First-principles data

According to r²SCAN+rVV10, Cr$_2$OSI$_2$ in Pmm2 (at 1 GPa) has a longest Cr bond length in the first coordination shell of 2.319 angstrom and a ΔV/V$_0$ of -3.044 %.
According to PBE, Na$_2$InCrO$_4$ in C2/m (-0.75% biaxial strain in the (001) plane) has a longest Cr bond length in the first coordination shell of 2.067 angstrom and a perpendicular strain ε$_⊥$ along the (001) normal of 0.405 %.
At the PBE level, Cr$_3$B$_4$ in Immm shows a longest Cr bond length in the first coordination shell of 2.335 angstrom.
At the PBE level, CrTiZrN$_3$ in Imm2 (+1% biaxial strain in the (001) plane) shows a longest Cr bond length in the first coordination shell of 2.220 angstrom and a perpendicular strain ε$_⊥$ along the (001) normal of -0.719 %.
According to PBE, Mo$_7$CrN$_8$ in Cm (-1.5% biaxial strain in the (001) plane) has a longest Cr bond length in the first coordination shell of 2.185 angstrom and a perpendicular strain ε$_⊥$ along the (001) normal of 0.953 %.